DFT results

Formula & Space group & System & Theory & Remark & Result & measured \\
\hline
Pd3 Pt5 & P4/mmm, no. 123 & (1 1 0) slab, 9.8 Å thick layer & BEEF-vdW & - & electron work function 5.61 eV & - \\
Ga1 La3 Y1 Zn3 & R3m, no. 160 & - & PET-OMat-S (machine-learned potential) & - & formation energy per atom -0.39 eV per atom & - \\
Co3 Cu1 Ge4 Y2 & P$\bar{4}$m2, no. 115 & neutral interstitial B atom, 30 atoms per supercell & DFT-r2SCAN & doubtful & total magnetic moment per cell 3.712 μB & - \\
UPt2Sn & P63/mmc & (11-20) surface, 8.3 Å film & DFT-PBEsol & - & net spin moment 0.44 μB/atom & - \\
BaCa6 & R-3 & (10-10) surface, 9.5 Å film & AM05 & - & surface energy 0.66 J m⁻² & - \\
As4 Rh6 Sc1 & P$\bar{6}$m2, no. 187 & neutral missing As atom (9-fold site), 33 atoms per supercell & DFT-HSE06 & doubtful: the average over energy may be far from the value at the Fermi level itself, and can even change the other way & DOS within ~0.4 eV of E$_F$ 0.362 states/eV per atom & - \\
TiMo3 & Fm-3m & (110) surface, 8.8 Å film & DFT-r2SCAN & - & ⟨d$_{NN}$⟩ 2.644 Å; distance between the top and bottom atomic planes of the slab 6.697 Å; minimum distance between any two atoms 2.579 Å & - \\
MoGe2 & P6222 & (11-20) surface, 8.8 Å film & DFT-r2SCAN & - & electron work function 4.34 eV & - \\
Br6 Na3 Sc1 & P$\bar{3}$1c, no. 163 & (0001) slab, 12.9 Å thick layer & DFT-HSE06 & - & conduction band minimum below the vacuum level 3.42 eV & - \\
ullmannite-type IrSbS & - & Br dopant on a S site, 1 in every 8 substituted & DSH & doubtful & theoretical largest eigenvalue gap in the neighborhood of the Fermi level 1.496 eV; total magnetic moment per cell 0.250 μB; largest local spin magnetic moment μ$_{spin}$ 0.050 μB & - \\
half-Heusler TiPtGe & F-43m & - & DFT-r2SCAN & - & bulk modulus B 167 GPa & - \\
Hg1 S2 Zn1 & I$\bar{4}$2d, no. 122 & - & vdW-DF-cx & - & formation energy per atom -0.57 eV per atom & - \\
In5 Ni1 Rh4 & P4/mmm, no. 123 & (1 1 0) slab, 6.6 Å thick layer & DFT-PBEsol & - & surface energy 1.31 J m⁻² & - \\
Al6 P5 Sb1 & C2, no. 5 & neutral P-on-Al antisite defect (site 2 of 3), 36-atom supercell, referenced to the pure elements & r2SCAN+D3(BJ)-ATM & - & energy of formation 2.95 eV & - \\
Cu1 La2 Ni1 Pd1 & P2$_1$/m, no. 11 & (0 1 0) slab, 8.3 Å thick layer & SOGGA & - & electron work function 2.85 eV & - \\
CrB-type TiB & - & (1 0 0) slab, 9.8 Å thick layer & DFT-HSE06 & - & theoretical VBM–CBM gap 0.00 eV & bulk TiB (Pnma): band gap = 0 eV (a metal, no gap) \\
As1 Sb1 Te3 & Pnma, no. 62 & - & sX-LDA & - & theoretical VBM–CBM gap 0.61 eV & - \\
TiNb4WC4 & P-1 & - & SCAN+rVV10 & - & DOS within ~0.4 eV of E$_F$ 0.387 states/eV per atom & - \\
Pt4NiCu5 & C2/m & - & DFT-PBEsol & - & volume 12.8 Å3/atom & - \\
N4 Nb1 Ta2 Zr1 & P4mm, no. 99 & (1 1 0) slab, 4.4 Å thick layer & DFT-PBEsol & - & electron work function 3.23 eV & - \\
Be2 Se1 Te1 & I$\bar{4}$2d, no. 122 & - & WC & - & electron effective mass m* 0.30 m₀ & - \\
ScNiP & Pnma & (010) surface, 3.7 Å film & AM05 & doubtful: it includes the strain energy of another functional's geometry & surface energy 2.16 J m⁻² & - \\
Ga6Te5Se & Cm & sheet, 1 layer & rVV10 & doubtful & conduction band minimum below the vacuum level 3.96 eV & - \\
Bi2 Sn1 Zr6 & P$\bar{6}$2m, no. 189 & - & MACE-MPA-0 (machine-learned potential) & without LO-TO splitting & maximum zone-center phonon frequency (no LO-TO splitting) 213 1/cm & - \\
Hf2 S5 Te3 Zr2 & P1, no. 1 & neutral Te-on-S antisite defect (site 4 of 5), 24 atoms per supercell & r2SCAN+rVV10+SOC & - & DOS within ~0.4 eV of E$_F$ 0.154 states/eV per atom & - \\
Al8 As1 Sb7 & P3m1, no. 156 & Sn dopant on a Sb site (site 2 of 7), 1 in every 21 substituted & DFT-r2SCAN & - & substitutional energy 1.38 eV & - \\
Cr3 Mn4 & I4/mmm, no. 139 & (1 0 1) slab, 8.2 Å thick layer & DFT (LDA) & - & theoretical VBM–CBM gap 0.00 eV & - \\
SiSn & P-3m1 & (10-10) surface, 11.0 Å film, hydrogen-capped & DFT-HSE06 & - & IP 4.81 eV & - \\
P2 Sc1 Zr1 & R$\bar{3}$m, no. 166 & (11$\bar{2}$0) slab, 9.2 Å thick layer & DFT-PBEsol & - & DOS within ~0.2 eV of E$_F$ 0.328 states/eV per atom & - \\
Hf3O & P6322 & (11-20) surface, 5.5 Å film & r2SCAN+D3(BJ) & - & electron work function 3.17 eV & - \\
C2 Hf3 P2 Zr3 & Cm, no. 8 & - & r2SCAN+SOC & - & DOS within ~0.4 eV of E$_F$ 0.378 states/eV per atom & - \\
Ca2 Cu1 Pd2 & Fdd2, no. 43 & (1 0 0) slab, 9.6 Å thick layer & EV93 & - & DOS within ~0.2 eV of E$_F$ 0.374 states/eV per atom & - \\